Computed values

La5Pt2O12 in C2/m / r2SCAN+rVV10 / compression modulus 141 GPa
BaAlGeH in P3m1 / r2SCAN / compression modulus 51 GPa
Cl8 Li6 Mn1 in #225 / r2SCAN+U / compression modulus 30 GPa
Bi1 Sc1 Te3 in #160 / r2SCAN+D4 / compression modulus 29 GPa
In2 Mg3 Sc3 in #160 / r2SCAN+rVV10 / compression modulus 61 GPa
Rb2In4O7 in P-31m / r2SCAN / compression modulus 100 GPa
Bi1 O3 Tm1 in #161 / r2SCAN / compression modulus 59 GPa
Au1 Ga6 Sr1 in #123 / r2SCAN / compression modulus 67 GPa
Ga8 Mn1 V1 in #221 / r2SCAN / compression modulus 88 GPa
Dy1 Rh1 Si1 in #62 / r2SCAN / compression modulus 134 GPa
ReAlGe in I4mm / r2SCAN+rVV10 / compression modulus 211 GPa
hexagonal GeSb4Te7, without spin polarization / r2SCAN+D4 / compression modulus 31 GPa